NiPt2Ag3Bi6 (space group R-3) by WC (remark: doubtful: it includes the strain energy of another functional's geometry) -> E_mix (ref. PtAgBi2 and NiAgBi2, both P-3m1) 1.633 meV atom⁻¹